Compound & Symmetry & System & Method & Remark & Result \\
\hline
Se (selenium) & Pbam, orthorhombic & - & revPBE & - & near-Fermi-level density of states (DOS, window half-width ≈ 0.2 eV) 0.470 states/eV per atom \\
Mg₆Zn₂CN & P4/mmm, tetragonal & under biaxial strain of -1.6% in the (100) plane & PBE+D3 & - & near-Fermi-level density of states (DOS, window half-width ≈ 0.2 eV) 0.328 states/eV per atom \\
NaS (sodium disulfide) & Fm3̄m, cubic & external pressure of 6 GPa & DFT-LDA & - & near-Fermi-level density of states (DOS, window half-width ≈ 0.2 eV) 1.405 states/eV per atom; mean carrier speed at the Fermi energy 2.669 10⁵ m/s; H − H(P63/mmc) 537.0 meV per atom \\
AgCuNiSn & Pmm2, orthorhombic & - & r2SCAN meta-GGA & doubtful: it relaxed to a cell whose proportions differ from the given one's by over 8% & near-Fermi-level density of states (DOS, window half-width ≈ 0.2 eV) 0.370 states/eV per atom \\
PdNiGe2 & Pmn21 & +4.5% uniaxial strain along [001] & r2SCAN meta-GGA & - & near-Fermi-level density of states (DOS, window half-width ≈ 0.2 eV) 0.288 states/eV per atom \\
Ti₂SiGe & C2/m, monoclinic & +2.4% (001) biaxial strain, out-of-plane dimension fixed & DFT (PBE) & - & near-Fermi-level density of states (DOS, window half-width ≈ 0.2 eV) 0.587 states/eV per atom; strain energy 13.72 meV per atom; direction-averaged in-plane stress σip (positive for tension) 5.508 GPa \\
Nb₂Se₃ & P2₁/m, monoclinic & - & DFT (PBE) & - & near-Fermi-level density of states (DOS, window half-width ≈ 0.2 eV) 0.492 states/eV per atom \\
PtSeTe & P3m1, trigonal & - & DFT-LDA & - & near-Fermi-level density of states (DOS, window half-width ≈ 0.2 eV) 0.339 states/eV per atom; arithmetic mean of the Voigt and Reuss shear moduli 36.78 GPa; Young's modulus (Voigt–Reuss–Hill average) 95.56 GPa; elastic stiffness constant C11 173.6 GPa; elastic stiffness constant C12 66.64 GPa; elastic stiffness constant C13 58.16 GPa \\
Co₃NiTi₄ & Im3̄m, cubic & - & DFT (PBE) & - & near-Fermi-level density of states (DOS, window half-width ≈ 0.2 eV) 1.122 states/eV per atom; degree of spin polarisation around EF 14.42 %; highest spin magnetic moment among all atomic sites 0.869 μ_B \\
NbTa₂O₆ & P3̄m1, trigonal & - & r2SCAN meta-GGA & - & near-Fermi-level density of states (DOS, window half-width ≈ 0.2 eV) 0.538 states/eV per atom \\
TiMoIr₃Co₃ & P4̄m2, tetragonal & +2% (001) biaxial strain, out-of-plane dimension fixed & LAK & - & near-Fermi-level density of states (DOS, window half-width ≈ 0.2 eV) 0.550 states/eV per atom; strain energy 19.00 meV per atom; direction-averaged in-plane stress σip (positive for tension) 10.92 GPa \\
SnCdTe₂ & R3̄m, rhombohedral & - & DFT (PBEsol) & - & near-Fermi-level density of states (DOS, window half-width ≈ 0.2 eV) 0.276 states/eV per atom; mean carrier speed at the Fermi energy 6.375 10⁵ m/s \\
NiAl₂ & P2₁/m, monoclinic & [100]–[010] shear strain: +3.38% & revPBE & - & near-Fermi-level density of states (DOS, window half-width ≈ 0.2 eV) 0.453 states/eV per atom; strain energy 1.415 meV per atom; τ_shear 0.892 GPa \\
CaBi₂Pb & P4/mmm, tetragonal & uniaxially strained by +1% along [100] & WC & - & near-Fermi-level density of states (DOS, window half-width ≈ 0.2 eV) 0.582 states/eV per atom; mean carrier speed at the Fermi energy 6.809 10⁵ m/s \\
WN (tungsten mononitride) & I4/mmm, tetragonal & under biaxial strain of -1.2% in the (001) plane & LAK & - & near-Fermi-level density of states (DOS, window half-width ≈ 0.2 eV) 0.318 states/eV per atom \\
Ta₄BC & I422, tetragonal & [001]–[100] shear strain: +6.75% & DFT (PBEsol) & - & near-Fermi-level density of states (DOS, window half-width ≈ 0.2 eV) 0.504 states/eV per atom; strain energy 30.71 meV per atom; τ_shear 11.07 GPa \\
NaAlOSe & Pmm2, orthorhombic & constrained to the AgAlOSe lattice & PBE+D3(BJ) & doubtful & near-Fermi-level density of states (DOS, window half-width ≈ 0.2 eV) 0.196 states/eV per atom \\
HfVSi4 & Amm2 & +6.75% shear strain between [100] and [010] & SCAN & - & near-Fermi-level density of states (DOS, window half-width ≈ 0.2 eV) 0.499 states/eV per atom \\
CoSi (cobalt monosilicide) & P6₃/mmc, hexagonal & optimized from the NiAs prototype & DFT (PBE) & - & near-Fermi-level density of states (DOS, window half-width ≈ 0.2 eV) 0.523 states/eV per atom; mean carrier speed at the Fermi energy 5.195 10⁵ m/s; E − E(P213) 238.1 meV per atom \\
WReS₃Te & - & two-dimensional (2D) nanosheet & WC & - & near-Fermi-level density of states (DOS, window half-width ≈ 0.2 eV) 0.577 states/eV per atom \\
RuNiAl₂ & P4/mmm, tetragonal & - & DFT (PBE) & - & near-Fermi-level density of states (DOS, window half-width ≈ 0.2 eV) 0.351 states/eV per atom; mean carrier speed at the Fermi energy 5.305 10⁵ m/s; arithmetic mean of the Voigt and Reuss shear moduli 100.9 GPa; Young's modulus (Voigt–Reuss–Hill average) 254.3 GPa; elastic stiffness constant C11 283.2 GPa; elastic stiffness constant C12 128.9 GPa \\
Nb₃Co₃SnGeSi₂ & Pm, monoclinic & [100] axis strained by +2%, remaining dimensions unchanged & DFT (PBEsol) & - & near-Fermi-level density of states (DOS, window half-width ≈ 0.2 eV) 0.899 states/eV per atom; strain energy 4.209 meV per atom; uniaxial stress (tension positive) 3.953 GPa \\
CdSiSe₂ & P6̄m2, hexagonal & - & DFT-LDA & - & near-Fermi-level density of states (DOS, window half-width ≈ 0.2 eV) 0.254 states/eV per atom \\
Ca₃Mg & Fm3̄m, cubic & - & DFT (PBE) & - & near-Fermi-level density of states (DOS, window half-width ≈ 0.2 eV) 1.205 states/eV per atom; mean carrier speed at the Fermi energy 3.088 10⁵ m/s \\
Ni₃Al₄ & C2/m, monoclinic & uniaxially strained by +2% along [010] & DFT (PBEsol) & - & near-Fermi-level density of states (DOS, window half-width ≈ 0.2 eV) 0.500 states/eV per atom; strain energy 1.618 meV per atom; uniaxial stress (tension positive) 2.002 GPa \\
IrCu₃ & Cmmm, orthorhombic & - & MS2 & - & near-Fermi-level density of states (DOS, window half-width ≈ 0.2 eV) 0.555 states/eV per atom; mean carrier speed at the Fermi energy 5.085 10⁵ m/s \\
LaAu₂ & P6/mmm, hexagonal & - & SCAN & - & near-Fermi-level density of states (DOS, window half-width ≈ 0.2 eV) 0.692 states/eV per atom; mean carrier speed at the Fermi energy 4.996 10⁵ m/s \\
MoNbAl₆ & C2/m, monoclinic & external pressure of 8 GPa & DFT (PBEsol) & - & near-Fermi-level density of states (DOS, window half-width ≈ 0.2 eV) 0.402 states/eV per atom \\
MoN & P63/mmc & +0.8% biaxial strain in the (0001) plane & DFT-LDA & - & near-Fermi-level density of states (DOS, window half-width ≈ 0.2 eV) 0.387 states/eV per atom \\
GaAlNAs & P3m1, trigonal & [0001]–[11̄00] shear strain: +4.5% & r2SCAN+D4 & - & near-Fermi-level density of states (DOS, window half-width ≈ 0.2 eV) 0.122 states/eV per atom \\
L12-ordered Au₃Cu & - & uniaxially strained by -1% along [001] & r2SCAN+D4 & doubtful & near-Fermi-level density of states (DOS, window half-width ≈ 0.2 eV) 0.314 states/eV per atom \\
WSe3 & P4/nmm & - & rev-vdW-DF2 & doubtful & near-Fermi-level density of states (DOS, window half-width ≈ 0.2 eV) 0.243 states/eV per atom \\